Simulation summary

Compound, Symmetry, Case, Theory, Remark, Result
Rh, Fm-3m, "free-standing 0.76 nm thick (100) film, 4 atomic layers, with 6.9 H atoms/nm² adsorbed in an ordered layer on the top face, 300 K, current along [001]", PBEsol on rescaled r2SCAN geometries, not checked against measurements; functionals differ widely on its moments, ballistic conductance per width 19.5 G₀/nm; ballistic conductance per cross-sectional area 2.00 ×10¹⁵ S/m²; ratio to the bulk's ballistic conductance per area 0.834; ratio to the bulk's conductivity (at the same constant relaxation time) 0.484; ratio to the clean film's ballistic conductance (along the same crystal direction) 0.788
Al3Sc, "Pm-3m, No. 221", "suspended (111)-oriented film, 1.89 nm in thickness,, 8 atomic layers, with 3.5 N atoms/nm² adsorbed in an ordered layer on the top face, 300 K, current along [10-1]", PBEsol on rescaled r2SCAN geometries, not checked against measurements, ballistic conductance per width 8.39 G₀/nm; ballistic conductance per cross-sectional area 0.345 ×10¹⁵ S/m²; ratio to the bulk's ballistic conductance per area 0.599; ratio to the bulk's conductivity (at the same constant relaxation time) 0.323; ratio to the clean film's ballistic conductance (along the same crystal direction) 0.914
Cu, "Fm-3m, No. 225", "suspended (110)-oriented film, 1.77 nm in thickness,, 14 atomic layers, 300 K, current along [001]", RPBE on rescaled r2SCAN geometries, not checked against measurements, ballistic conductance per width (Fermi level shifted by -0.2 eV) 21.2 G₀/nm; ballistic conductance per width (Fermi level shifted by -0.1 eV) 20.9 G₀/nm; ballistic conductance per width (Fermi level shifted by +0.1 eV) 21.8 G₀/nm; ballistic conductance per width (Fermi level shifted by +0.2 eV) 22.1 G₀/nm
NiSi2, "Fm-3m, No. 225", "suspended (110)-oriented film, 1.14 nm in thickness,, 6 atomic layers, 300 K, current along [1-10]", PBEsol on rescaled r2SCAN geometries, not checked against measurements, ballistic conductance per width 5.62 G₀/nm; ballistic conductance per cross-sectional area 0.381 ×10¹⁵ S/m²; ratio to the bulk's ballistic conductance per area 0.652; ratio to the bulk's conductivity (at the same constant relaxation time) 0.595
CuAl2, "I4/mcm, No. 140", "suspended (101)-oriented film, 3 nm in thickness,, 48 atomic layers, both faces Al-terminated and cut 0.34 Å above the next Cu layer, 300 K, current along [1-1-1]", PBEsol on rescaled r2SCAN geometries, not checked against measurements, ballistic conductance per width (Fermi level shifted by -0.2 eV) 23.2 G₀/nm; ballistic conductance per width (Fermi level shifted by -0.1 eV) 23.3 G₀/nm; ballistic conductance per width (Fermi level shifted by +0.1 eV) 21.9 G₀/nm; ballistic conductance per width (Fermi level shifted by +0.2 eV) 22.9 G₀/nm
Ir, "Fm-3m, No. 225", "suspended (100)-oriented film, 0.77 nm in thickness,, 4 atomic layers, with 6.7 F atoms/nm² adsorbed in an ordered layer on the top face, 300 K, current along [001]", PBEsol on rescaled r2SCAN geometries, not checked against measurements, ballistic conductance per width 15.6 G₀/nm; ballistic conductance per cross-sectional area 1.58 ×10¹⁵ S/m²; ratio to the bulk's ballistic conductance per area 0.767; ratio to the bulk's conductivity (at the same constant relaxation time) 0.425; ratio to the clean film's ballistic conductance (along the same crystal direction) 0.705
MoSi2, "I4/mmm, No. 139", "suspended (110)-oriented film, 1.13 nm in thickness,, 5 atomic layers, 300 K, current along [1-10]", PBEsol on rescaled r2SCAN geometries, not checked against measurements, ballistic conductance per width (Fermi level shifted by -0.2 eV) 4.60 G₀/nm; ballistic conductance per width (Fermi level shifted by -0.1 eV) 5.37 G₀/nm; ballistic conductance per width (Fermi level shifted by +0.1 eV) 7.62 G₀/nm; ballistic conductance per width (Fermi level shifted by +0.2 eV) 8.61 G₀/nm
IrAl, Pm-3m, "free-standing 1.05 nm thick (100) film, 7 atomic layers, both faces Al-terminated, 300 K, current along [010]", PBEsol on rescaled r2SCAN geometries, not checked against measurements, ballistic conductance per width (Fermi level shifted by -0.2 eV) 6.77 G₀/nm; ballistic conductance per width (Fermi level shifted by -0.1 eV) 7.49 G₀/nm; ballistic conductance per width (Fermi level shifted by +0.1 eV) 9.05 G₀/nm; ballistic conductance per width (Fermi level shifted by +0.2 eV) 10.8 G₀/nm
Ru, "P63/mmc, No. 194", "suspended (0001)-oriented film, 0.85 nm in thickness,, 4 atomic layers, 300 K, current along [11-20]", RPBE on rescaled r2SCAN geometries, not checked against measurements, ballistic conductance per width 20.0 G₀/nm; ballistic conductance per cross-sectional area 1.80 ×10¹⁵ S/m²; ratio to the bulk's ballistic conductance per area 1.25; ratio to the bulk's conductivity (at the same constant relaxation time) 0.977
RuAl, Pm-3m, "free-standing 2.95 nm thick (110) film, 14 atomic layers, with 7.9 O atoms/nm² adsorbed in an ordered layer on the top face, 300 K, current along [1-10]", RPBE on rescaled r2SCAN geometries, not checked against measurements; functionals differ widely on its moments, ballistic conductance per width 31.5 G₀/nm; ballistic conductance per cross-sectional area 0.815 ×10¹⁵ S/m²; ratio to the bulk's ballistic conductance per area 0.614; ratio to the bulk's conductivity (at the same constant relaxation time) 0.479; ratio to the clean film's ballistic conductance (along the same crystal direction) 0.895
MoP, "P-6m2, No. 187", "suspended (0001)-oriented film, 2.39 nm in thickness,, 15 atomic layers, both faces Mo-terminated, 300 K, current along [1-100]", PBEsol on rescaled r2SCAN geometries, not checked against measurements, ballistic conductance per width 19.7 G₀/nm; ballistic conductance per cross-sectional area 0.643 ×10¹⁵ S/m²; ratio to the bulk's ballistic conductance per area 1.04; ratio to the bulk's conductivity (at the same constant relaxation time) 0.676
Ta, "Im-3m, No. 229", "suspended (111)-oriented film, 1.15 nm in thickness,, 12 atomic layers, 300 K, current along [10-1]", PBEsol + non-self-consistent spin-orbit coupling on rescaled r2SCAN geometries, not checked against measurements; functionals differ widely on its moments, ballistic conductance per width (Fermi level shifted by -0.2 eV) 10.0 G₀/nm; ballistic conductance per width (Fermi level shifted by -0.1 eV) 8.46 G₀/nm; ballistic conductance per width (Fermi level shifted by +0.1 eV) 6.33 G₀/nm; ballistic conductance per width (Fermi level shifted by +0.2 eV) 7.09 G₀/nm
NbAs, "I41md, No. 109", "suspended (001)-oriented film, 1.77 nm in thickness,, 12 atomic layers, unlike faces with the top one Nb-terminated, with 8.3 F atoms/nm² adsorbed in an ordered layer on the top face, 300 K, current along the more conductive in-plane <100> axis", RPBE on rescaled r2SCAN geometries, not checked against measurements, ballistic conductance per width 7.67 G₀/nm; ballistic conductance per cross-sectional area 0.334 ×10¹⁵ S/m²; ratio to the bulk's ballistic conductance per area 6.23; ratio to the bulk's conductivity (at the same constant relaxation time) 5.01; ratio to the clean film's ballistic conductance (along the same crystal direction) 1.29
NiSi, Pnma, "free-standing 1.17 nm thick (010) film, 7 atomic layers, 300 K, current along [001]", r2SCAN, not checked against measurements, ballistic conductance per width (Fermi level shifted by -0.2 eV) 7.25 G₀/nm; ballistic conductance per width (Fermi level shifted by -0.1 eV) 6.66 G₀/nm; ballistic conductance per width (Fermi level shifted by +0.1 eV) 6.78 G₀/nm; ballistic conductance per width (Fermi level shifted by +0.2 eV) 7.03 G₀/nm
W, "Im-3m, No. 229", "suspended (110)-oriented film, 1.35 nm in thickness,, 6 atomic layers, 300 K, current along [001]", PBEsol on rescaled r2SCAN geometries, not checked against measurements, ballistic conductance per width (Fermi level shifted by -0.2 eV) 20.9 G₀/nm; ballistic conductance per width (Fermi level shifted by -0.1 eV) 20.5 G₀/nm; ballistic conductance per width (Fermi level shifted by +0.1 eV) 21.9 G₀/nm; ballistic conductance per width (Fermi level shifted by +0.2 eV) 23.4 G₀/nm
Os, "P63/mmc, No. 194", "suspended (10-10)-oriented film, 3.09 nm in thickness,, 26 atomic layers, both faces Os-terminated and cut 0.79 Å above the next layer, 300 K, current along [0001]", r2SCAN, "not checked against measurements; magnetic here, unlike the bulk, perhaps spuriously; functionals differ widely on its moments", ballistic conductance per width 41.2 G₀/nm; ballistic conductance per cross-sectional area 1.03 ×10¹⁵ S/m²; ratio to the bulk's ballistic conductance per area 0.719; ratio to the bulk's conductivity (at the same constant relaxation time) 0.549; share of the ballistic conductance in the majority spin channel 51 %
Ag, "Fm-3m, No. 225", "suspended (110)-oriented film, 0.44 nm in thickness,, 3 atomic layers, 300 K, current along [1-10]", PBEsol on rescaled r2SCAN geometries, not checked against measurements, ballistic conductance per width 5.65 G₀/nm; ballistic conductance per cross-sectional area 1.02 ×10¹⁵ S/m²; ratio to the bulk's ballistic conductance per area 1.10; ratio to the bulk's conductivity (at the same constant relaxation time) 1.06
TiSi2, "Fddd, No. 70", "suspended (010)-oriented film, 0.62 nm in thickness,, with a the shortest axis and c the longest, 9 atomic layers, both faces Si-terminated and cut 0.72 Å above the next Ti layer, with 4.9 Cl atoms/nm² adsorbed in an ordered layer on the top face, 300 K, current along [10-1]", r2SCAN, not checked against measurements, ballistic conductance per width 2.35 G₀/nm; ballistic conductance per cross-sectional area 0.295 ×10¹⁵ S/m²; ratio to the bulk's ballistic conductance per area 0.506; ratio to the bulk's conductivity (at the same constant relaxation time) 0.247; ratio to the clean film's ballistic conductance (along the same crystal direction) 0.634
RhAl, "Pm-3m, No. 221", "suspended (110)-oriented film, 2.95 nm in thickness,, 14 atomic layers, 300 K, current along [1-10]", RPBE on rescaled r2SCAN geometries, not checked against measurements, ballistic conductance per width 14.0 G₀/nm; ballistic conductance per cross-sectional area 0.364 ×10¹⁵ S/m²; ratio to the bulk's ballistic conductance per area 0.868; ratio to the bulk's conductivity (at the same constant relaxation time) 0.759
Al, Fm-3m, "free-standing 1.15 nm thick (111) film, 5 atomic layers, with 7.3 F atoms/nm² adsorbed in an ordered layer on the top face, 300 K, current along [10-1]", PBEsol on rescaled r2SCAN geometries, not checked against measurements, ballistic conductance per width 16.1 G₀/nm; ballistic conductance per cross-sectional area 1.07 ×10¹⁵ S/m²; ratio to the bulk's ballistic conductance per area 0.737; ratio to the bulk's conductivity (at the same constant relaxation time) 0.508; ratio to the clean film's ballistic conductance (along the same crystal direction) 0.782
NiAl, "Pm-3m, No. 221", "suspended (111)-oriented film, 3.06 nm in thickness,, 37 atomic layers, both faces Al-terminated, 300 K, current along [1-21]", PBEsol on rescaled r2SCAN geometries, not checked against measurements, ballistic conductance per width (Fermi level shifted by -0.2 eV) 29.2 G₀/nm; ballistic conductance per width (Fermi level shifted by -0.1 eV) 27.0 G₀/nm; ballistic conductance per width (Fermi level shifted by +0.1 eV) 28.0 G₀/nm; ballistic conductance per width (Fermi level shifted by +0.2 eV) 27.3 G₀/nm
WC, "P-6m2, No. 187", "suspended (0001)-oriented film, 0.71 nm in thickness,, 5 atomic layers, both faces W-terminated, 300 K, current along [1-100]", PBEsol on rescaled r2SCAN geometries, not checked against measurements, ballistic conductance per width 5.71 G₀/nm; ballistic conductance per cross-sectional area 0.626 ×10¹⁵ S/m²; ratio to the bulk's ballistic conductance per area 2.06; ratio to the bulk's conductivity (at the same constant relaxation time) 1.99
CoSi2, "Fm-3m, No. 225", "suspended (111)-oriented film, 1.23 nm in thickness,, 12 atomic layers, both faces Si-terminated and cut 0.77 Å above the next Co layer, with 8.2 Cl atoms/nm² adsorbed in an ordered layer on the top face, 300 K, current along [10-1]", r2SCAN, not checked against measurements, ballistic conductance per width 11.0 G₀/nm; ballistic conductance per cross-sectional area 0.692 ×10¹⁵ S/m²; ratio to the bulk's ballistic conductance per area 0.867; ratio to the bulk's conductivity (at the same constant relaxation time) 0.664; ratio to the clean film's ballistic conductance (along the same crystal direction) 0.809
TaP, I41md, "free-standing 1.14 nm thick (001) film, 8 atomic layers, unlike faces with the top one Ta-terminated, 300 K, current along the less conductive in-plane <100> axis", RPBE on rescaled r2SCAN geometries, not checked against measurements; functionals differ widely on its moments, ballistic conductance per width 5.99 G₀/nm; ballistic conductance per cross-sectional area 0.404 ×10¹⁵ S/m²; ratio to the bulk's ballistic conductance per area 8.02; ratio to the bulk's conductivity (at the same constant relaxation time) 5.01; share of the ballistic conductance in the majority spin channel 58 %
Mo, Im-3m, "free-standing 1.78 nm thick (110) film, 8 atomic layers, 300 K, current along [1-1-1]", PBEsol on rescaled r2SCAN geometries, not checked against measurements, ballistic conductance per width 31.6 G₀/nm; ballistic conductance per cross-sectional area 1.38 ×10¹⁵ S/m²; ratio to the bulk's ballistic conductance per area 1.07; ratio to the bulk's conductivity (at the same constant relaxation time) 0.901
Pd2Si, "P-62m, No. 189", "suspended (11-20)-oriented film, 0.65 nm in thickness,, 10 atomic layers, unlike faces with the top one Pd-terminated and cut 0.44 Å above the next Pd layer, 300 K, current along [1-100]", r2SCAN, not checked against measurements, ballistic conductance per width 3.61 G₀/nm; ballistic conductance per cross-sectional area 0.431 ×10¹⁵ S/m²; ratio to the bulk's ballistic conductance per area 1.23; ratio to the bulk's conductivity (at the same constant relaxation time) 0.785
TaN, "P-6m2, No. 187", "suspended (10-10)-oriented film, 1.27 nm in thickness,, 10 atomic layers, unlike faces with the top one Ta-terminated, 300 K, current along [0001]", RPBE on rescaled r2SCAN geometries, not checked against measurements; a slightly lower magnetic state may exist, ballistic conductance per width 5.89 G₀/nm; ballistic conductance per cross-sectional area 0.356 ×10¹⁵ S/m²; ratio to the bulk's ballistic conductance per area 12.7; ratio to the bulk's conductivity (at the same constant relaxation time) 11.3
CoAl, "Pm-3m, No. 221", "suspended (110)-oriented film, 1 nm in thickness,, 5 atomic layers, 300 K, current along [1-10]", r2SCAN on rescaled PBEsol geometries, not checked against measurements, ballistic conductance per width (Fermi level shifted by -0.2 eV) 7.54 G₀/nm; ballistic conductance per width (Fermi level shifted by -0.1 eV) 7.69 G₀/nm; ballistic conductance per width (Fermi level shifted by +0.1 eV) 5.01 G₀/nm; ballistic conductance per width (Fermi level shifted by +0.2 eV) 5.49 G₀/nm
TiN, "Fm-3m, No. 225", "suspended (111)-oriented film, 0.61 nm in thickness,, 5 atomic layers, both faces Ti-terminated, 300 K, current along [10-1]", RPBE on rescaled r2SCAN geometries, not checked against measurements, ballistic conductance per width (Fermi level shifted by -0.2 eV) 6.43 G₀/nm; ballistic conductance per width (Fermi level shifted by -0.1 eV) 5.57 G₀/nm; ballistic conductance per width (Fermi level shifted by +0.1 eV) 5.13 G₀/nm; ballistic conductance per width (Fermi level shifted by +0.2 eV) 5.60 G₀/nm
CoSi, "P213, No. 198", "suspended (100)-oriented film, 0.88 nm in thickness,, 16 atomic layers, both faces Co/Si-terminated and cut 0.87 Å above the next Co/Si layer, 300 K, current along the more conductive in-plane <100> axis", RPBE on rescaled r2SCAN geometries, not checked against measurements; functionals differ widely on its moments, ballistic conductance per width (Fermi level shifted by -0.2 eV) 4.28 G₀/nm; ballistic conductance per width (Fermi level shifted by -0.1 eV) 3.92 G₀/nm; ballistic conductance per width (Fermi level shifted by +0.1 eV) 4.67 G₀/nm; ballistic conductance per width (Fermi level shifted by +0.2 eV) 4.00 G₀/nm
WSi2, "I4/mmm, No. 139", "suspended (110)-oriented film, 0.68 nm in thickness,, 3 atomic layers, with 5.6 N atoms/nm² adsorbed in an ordered layer on the top face, 300 K, current along [1-1-1]", PBEsol on rescaled r2SCAN geometries, not checked against measurements, ballistic conductance per width 6.62 G₀/nm; ballistic conductance per cross-sectional area 0.753 ×10¹⁵ S/m²; ratio to the bulk's ballistic conductance per area 4.49; ratio to the bulk's conductivity (at the same constant relaxation time) 2.08; ratio to the clean film's ballistic conductance (along the same crystal direction) 0.897
RuSi, "Pm-3m, No. 221", "suspended (100)-oriented film, 1.02 nm in thickness,, 7 atomic layers, both faces Si-terminated, 300 K, current along [011]", PBEsol on rescaled r2SCAN geometries, not checked against measurements; functionals differ widely on its moments, ballistic conductance per width 10.7 G₀/nm; ballistic conductance per cross-sectional area 0.811 ×10¹⁵ S/m²; ratio to the bulk's ballistic conductance per area 1.80; ratio to the bulk's conductivity (at the same constant relaxation time) 0.858